DFT results

We ran HSE06 on Pd2Al in Pnma and found that its calculated band gap is 0.00 eV. When Sc₃Ga₄AlAs₈ in #6 is calculated with HSE06, the calculated band gap is 1.44 eV. When the (100) facet of CsKPdH₄ in #119 (d_slab = 12.1 Å) is calculated with HISS+SOC, the calculated band gap is 4.18 eV. We ran HSE12s on Al₄SiN₂S in #42 and found that its calculated band gap is 0.00 eV. We ran HSE06 on the (001) facet of MnSb₂ in #205 (d_slab = 9.7 Å) and found that its calculated band gap is 0.00 eV. We ran PBEsol on the (110) surface of La2ScAg in P4mm (20.1 Å film) and found that its calculated band gap is 0.00 eV. We ran HSE06 on the (112̄0) facet of Ta₂MoCrN₄ in #187 (d_slab = 5.7 Å) and found that its calculated band gap is 0.00 eV. We ran HSE06+D3 on a sheet of Sc2BiSbTe6 in Pm (2 layers) and found that its calculated band gap is 0.29 eV. When ScIn₂GaAl₃N₇ in #8 is calculated with HSE06, the calculated band gap is 2.75 eV. We ran sX-LDA on the (010) facet of RuPSe in #14 (d_slab = 5.9 Å) and found that its calculated band gap is 0.37 eV. When the (11-20) surface of RuCo2Ag in P3m1 (7.9 Å film) is calculated with HSE06, the calculated band gap is 0.00 eV. When LaRuIrAsP in #20 is calculated with r²SCAN+SOC, the calculated band gap is 0.00 eV.